[SevenNet-0 (machine-learned potential)] MnFeIr2Co2In2 (P-4m2), P-4m2 order with 33% unlike pairs: E − E(P-4m2 order, 100% unlike pairs) = -1.693 meV atom⁻¹
[WC] copper(II) tantalate (CuTa2O6) (Cmmm) (remark: doubtful: it includes the strain energy of another functional's geometry): E_form = -2.43 eV per atom
[HSE] NaHgN3O6 (R3): theoretical minimum direct energy gap = 3.191 eV
[mBEEF] La3SnN2 (I4/mmm): mean atomic volume = 24.3 Å3/atom
[r²SCAN] B5N2Sb3 (Cm): mean atomic volume = 13.0 Å3/atom
[PET-OMat-S (machine-learned potential)] Sr2CoPt3Si4 (P-4m2): bulk elastic modulus = 109 GPa
[r²SCAN] UCoAl4 (P-62m), +3% uniaxial strain along [0001], other dimensions held (remark: doubtful): magnetization M = 0.38 μ_B/atom
[DFT-LDA] nickel nitride (Ni3N) (P6322): mean atomic volume = 9.2 Å3/atom
[GGA-PBEsol] ruthenium (Ru): lowest zone-centre optic mode frequency (negative when imaginary) = 196.3 1/cm
[SOGGA] TaRu5Si4 (P4/mmm): density of states within about 0.2 eV of the Fermi energy = 0.360 states/eV per atom
[r²SCAN] ordered Mg0.8Zn0.2Te (R3m): electron effective mass m* = 0.19 m0
[GGA-PBEsol] Pd5AuBi4 (Immm): density of states within about 0.2 eV of the Fermi energy = 0.477 states/eV per atom
[SevenNet-l3i5 (machine-learned potential)] Mg2Zn6SeSTe6 (Cm): bulk elastic modulus = 45 GPa
[rVV10] C6H10O6 (C2), at 4 GPa (remark: doubtful): electron effective mass m* = 5.77 m0
[PBE0] alpha-silver antimony sulfide (C2/c), started as C2/c: theoretical Eg = 2.82 eV; vs experiment: band gap = 1.7 eV (miargyrite)
[HISS] MnSiN2 (P63/mmc) (remark: not the ground state): bulk elastic modulus = 242 GPa